Computed values

We ran RPBE//rev-vdW-DF2 on the balanced reaction Ni(CH₂CHCH₂)₂(g) + 6 O₂(g) ⟶ Ni(s) + 5 H₂(g) + 6 CO₂(g) (remark: this method missed its lab check, putting depositions too far uphill) and found that its electronic reaction energy is -23.97 eV, its reaction free energy with each gas at 1 bar (200 °C) is -26.60 eV, its reaction free energy with each gas at 1 bar (300 °C) is -27.01 eV and its reaction free energy with each gas at 1 bar (400 °C) is -27.43 eV.
We ran RPBE//rev-vdW-DF2 on the reaction 3 WOF4(g) + 3 CO(g) → W(s) + 2 WF6(g) + 3 CO2(g) (remark: this method missed its lab check, putting depositions too far uphill) and found that its electronic reaction energy is -0.83 eV, its reaction free energy with each gas at 1 bar (200 °C) is 0.56 eV, its reaction free energy with each gas at 1 bar (300 °C) is 0.81 eV and its reaction free energy with each gas at 1 bar (400 °C) is 1.05 eV.
When the reaction RuCp2(g) + 15/2 O3(g) → Ru(s) + 10 CO2(g) + 5/2 H2(g) + 5/2 H2O(g) is calculated with optB88-vdW//rev-vdW-DF2 (remark: this method missed its lab check, putting depositions too far uphill), the electronic reaction energy is -57.13 eV, the reaction free energy with each gas at 1 bar (200 °C) is -61.31 eV, the reaction free energy with each gas at 1 bar (300 °C) is -62.18 eV and the reaction free energy with each gas at 1 bar (400 °C) is -63.04 eV.
When the reaction Pt(acac)2(g) + 2 AlH3(N(CH3)3)(g) → Pt(s) + 2 AlH2(acac)(g) + 2 N(CH3)3(g) + H2(g) (acac: acetylacetonate) is calculated with RPBE//rev-vdW-DF2 (remark: this method missed its lab check, putting depositions too far uphill), the electronic reaction energy is -3.81 eV, the reaction free energy with each gas at 1 bar (200 °C) is -5.36 eV, the reaction free energy with each gas at 1 bar (300 °C) is -5.65 eV and the reaction free energy with each gas at 1 bar (400 °C) is -5.94 eV.
When the reaction Ir(acac)3(g) + 3/2 SiH4(g) → Ir(s) + 3/2 SiH3OC(CH3)(CHC(CH3)(O))(g) + 3 C2H4(g) + 3/2 CO2(g) (acac: acetylacetonate) is calculated with r2SCAN+rVV10//rev-vdW-DF2 (remark: this method missed its lab check, putting depositions too far uphill), the electronic reaction energy is 0.76 eV, the reaction free energy with each gas at 1 bar (200 °C) is -2.26 eV, the reaction free energy with each gas at 1 bar (300 °C) is -2.86 eV and the reaction free energy with each gas at 1 bar (400 °C) is -3.45 eV.
When the reaction Rh(acac)(cod)(g) + 1/2 CH3OH(g) → Rh(s) + cod(g) + Hacac(g) + 1/2 HCHO(g) (Hacac: acetylacetone (enol), acac: acetylacetonate, cod: 1,5-cyclooctadiene) is calculated with optB88-vdW//rev-vdW-DF2 (remark: this method missed its lab check, putting depositions too far uphill), the electronic reaction energy is 0.57 eV, the reaction free energy with each gas at 1 bar (200 °C) is -0.45 eV, the reaction free energy with each gas at 1 bar (300 °C) is -0.65 eV and the reaction free energy with each gas at 1 bar (400 °C) is -0.84 eV.
When the reaction 5 ZrSi2(s) + Zr(N(CH3)2)4(g) → 2 ZrSi(s) + 8 SiC(s) + 4 ZrN(s) + 12 H2(g) is calculated with r2SCAN+rVV10//rev-vdW-DF2 (remark: this method missed its lab check, putting depositions too far uphill), the electronic reaction energy is -8.51 eV, the reaction free energy with each gas at 1 bar (200 °C) is -16.27 eV, the reaction free energy with each gas at 1 bar (300 °C) is -17.33 eV and the reaction free energy with each gas at 1 bar (400 °C) is -18.43 eV.
When the reaction MoCp2Cl2(g) + CH3OH(g) → Mo(s) + 2 CpH(g) + CO(g) + 2 HCl(g) is calculated with rev-vdW-DF2 (remark: this method missed its lab check, putting depositions too far uphill), the electronic reaction energy is 2.78 eV, the reaction free energy with each gas at 1 bar (200 °C) is 0.18 eV, the reaction free energy with each gas at 1 bar (300 °C) is -0.28 eV and the reaction free energy with each gas at 1 bar (400 °C) is -0.74 eV.